We ran HSE on La7BBr12 (space group R-3) and found that its calculated band gap E$_g$ is 0.37 eV.
When Fe$_2$Ir$_6$Zn (space group P4$_2$/mnm, tetragonal) is calculated with HSE, the calculated band gap E$_g$ is 0.00 eV.